DFT results

## 4H-CSi, Be–Sc complex (BeSi–ScSi), 4H polytype, charge -2, spin 1/2, on the hexagonal site of Si and the quasi-cubic site of Si, about Cs symmetry, nucleus: C with 4 Si at 1.86 to 1.91 Å, 2.81 Å from the atom with the most spin, mean of 2 alike
r²SCAN on HSE06 geometries results
Voronoi spin population of the atom: 0.044 electrons